First-principles data

A neutral vacant barium site (site 2 of 2) in Ba3Hf2MnO9 (space group P-3m1, trigonal) (30-atom cell) was studied in PBEsol+DMFT, where its maximum dynamically screened moment of a d shell in the paramagnetic state equals 2.933 Bohr magnetons and its max. instantaneous d moment equals 3.165 Bohr magnetons. Within PBEsol+DMFT, TaWV2S8 (space group P-6m2, hexagonal) is found to have a maximum dynamically screened moment of a d shell in the paramagnetic state of 0.591 Bohr magnetons and a max. instantaneous d moment of 1.849 Bohr magnetons. A (10-10) slab of Ba2TiMnSe6 (about 12 Å thick, with Te for the outermost Se) was studied in PBEsol+DMFT, where its maximum dynamically screened moment of a d shell in the paramagnetic state equals 2.922 Bohr magnetons and its max. instantaneous d moment equals 3.199 Bohr magnetons. A neutral iodine-on-magnesium antisite in Mg2VI6 (space group P-31m, trigonal) (27-atom cell) was studied in PBEsol+DMFT, where its maximum dynamically screened moment of a d shell in the paramagnetic state equals 3.072 Bohr magnetons and its max. instantaneous d moment equals 3.180 Bohr magnetons. MnGe2Cl6 (space group C2/m, monoclinic) was studied in PBEsol+DMFT, where its maximum dynamically screened moment of a d shell in the paramagnetic state equals 4.861 Bohr magnetons and its max. instantaneous d moment equals 4.875 Bohr magnetons. Mn2ZrCSi (space group Cmcm) was studied in PBEsol+DMFT, where its maximum dynamically screened moment of a d shell in the paramagnetic state equals 0.737 Bohr magnetons and its max. instantaneous d moment equals 2.016 Bohr magnetons. Within PBEsol+DMFT, Zr2VFe3(10-10) surface (space group P63/mmc, hexagonal) (4.3 Å film) is found to have a maximum dynamically screened moment of a d shell in the paramagnetic state of 1.761 Bohr magnetons, a max. instantaneous d moment of 2.340 Bohr magnetons and a quasiparticle mass enhancement 1/Z of 2.634. The (10-11) surface of Fe2Ir3 (space group R-3m) (6.9 Å film) was studied in PBEsol+DMFT, where its maximum dynamically screened moment of a d shell in the paramagnetic state equals 2.684 Bohr magnetons and its max. instantaneous d moment equals 2.882 Bohr magnetons. Iron substituting for ruthenium in SrRu2O6 (space group P-31m, trigonal) (1 in 6) was studied in PBEsol+DMFT, where its maximum dynamically screened moment of a d shell in the paramagnetic state equals 2.881 Bohr magnetons and its max. instantaneous d moment equals 3.127 Bohr magnetons. Within PBEsol+DMFT, scandium substituting for yttrium in Mg6YTi (space group P4/mmm, tetragonal) (1 in 4) is found to have a maximum dynamically screened moment of a d shell in the paramagnetic state of 2.045 Bohr magnetons and a max. instantaneous d moment of 2.530 Bohr magnetons. MoSi2 (space group Pnma) was studied in PBEsol+DMFT, where its maximum dynamically screened moment of a d shell in the paramagnetic state equals 0.071 Bohr magnetons, its max. instantaneous d moment equals 1.684 Bohr magnetons and its quasiparticle mass enhancement 1/Z equals 1.071. Ru2O5(001) surface (space group C2/m, monoclinic) (9.7 Å film) was studied in PBEsol+DMFT, where its maximum dynamically screened moment of a d shell in the paramagnetic state equals 0.350 Bohr magnetons, its max. instantaneous d moment equals 1.686 Bohr magnetons and its quasiparticle mass enhancement 1/Z equals 1.317. Copper substituting for manganese in Na2MnGeO4 (space group Pc, monoclinic) (1 in 4) was studied in PBEsol+DMFT, where its maximum dynamically screened moment of a d shell in the paramagnetic state equals 4.821 Bohr magnetons and its max. instantaneous d moment equals 4.839 Bohr magnetons. CrCuAl2 (space group P4/mmm) was studied in PBEsol+DMFT, where its maximum dynamically screened moment of a d shell in the paramagnetic state equals 1.383 Bohr magnetons and its max. instantaneous d moment equals 2.299 Bohr magnetons. Sc4Co3Ga (space group P4/mmm) was studied in PBEsol+DMFT, where its maximum dynamically screened moment of a d shell in the paramagnetic state equals 0.256 Bohr magnetons and its max. instantaneous d moment equals 1.430 Bohr magnetons. A neutral Fe-on-In antisite in Fe3In (space group P63/mmc) (24-atom cell) was studied in PBEsol+DMFT, where its maximum dynamically screened moment of a d shell in the paramagnetic state equals 2.255 Bohr magnetons and its max. instantaneous d moment equals 2.634 Bohr magnetons. Within PBEsol+DMFT, phosphorus substituting for sulfur in Ag3VSSe3 (space group R3m, rhombohedral) (1 in 4) is found to have a maximum dynamically screened moment of a d shell in the paramagnetic state of 0.037 Bohr magnetons and a max. instantaneous d moment of 1.748 Bohr magnetons. Titanium substituting for silicon in thortveitite-type In2Si2O7 (1 in 6) was studied in PBEsol+DMFT, where its maximum dynamically screened moment of a d shell in the paramagnetic state equals 0.000 Bohr magnetons and its max. instantaneous d moment equals 1.198 Bohr magnetons. Within PBEsol+DMFT, a (100) slab of Ti2Pd2Ag (about 15 Å thick (on the ordered crystal's own axes)) is found to have a maximum dynamically screened moment of a d shell in the paramagnetic state of 0.753 Bohr magnetons, a max. instantaneous d moment of 1.805 Bohr magnetons and a quasiparticle mass enhancement 1/Z of 1.370. Within PBEsol+DMFT, Mn2ZnC(11-20) surface (space group R-3m, rhombohedral) (4.2 Å film) is found to have a maximum dynamically screened moment of a d shell in the paramagnetic state of 2.727 Bohr magnetons and a max. instantaneous d moment of 3.077 Bohr magnetons. ScCoBN(100) surface (space group P4/nmm, tetragonal) (6.6 Å film) was studied in PBEsol+DMFT, where its maximum dynamically screened moment of a d shell in the paramagnetic state equals 0.287 Bohr magnetons, its max. instantaneous d moment equals 1.456 Bohr magnetons and its quasiparticle mass enhancement 1/Z equals 1.331. Zinc substituting for manganese in θ-MnN (space group I4/mmm, tetragonal) (1 in 16) was studied in PBEsol+DMFT, where its maximum dynamically screened moment of a d shell in the paramagnetic state equals 3.746 Bohr magnetons and its max. instantaneous d moment equals 3.918 Bohr magnetons. Within PBEsol+DMFT, Ti6CO2 (space group P-31m, trigonal) is found to have a maximum dynamically screened moment of a d shell in the paramagnetic state of 0.140 Bohr magnetons and a max. instantaneous d moment of 1.592 Bohr magnetons. Within PBEsol+DMFT, iridium substituting for ruthenium in HfRuCo2B (space group P2/m, monoclinic) (1 in 6) is found to have a maximum dynamically screened moment of a d shell in the paramagnetic state of 0.295 Bohr magnetons and a max. instantaneous d moment of 1.448 Bohr magnetons.